First-principles data

According to harmonic transition-state theory on r2SCAN+rVV10//rev-vdW-DF2, *MoCl2 → *MoCl + *Cl on Mo(110) predosed with chlorine to 7.1 atoms nm⁻² (surface cell area 1.12 nm²) (remark: the same calculation in rev-vdW-DF2 missed its lab check on clean surfaces' barriers; the layer rearranges into a higher form than its reference, and a lower one may exist; the saddle has no imaginary mode on a rigid slab) has a log10 of the forward rate constant in s⁻¹ at 200 °C of 6.8, a log10 of the forward rate constant in s⁻¹ at 300 °C of 7.8, a log10 of the forward rate constant in s⁻¹ at 400 °C of 8.5 and a log10(k_rev/s⁻¹) at 300 °C, per site at unit coverages of 6.3.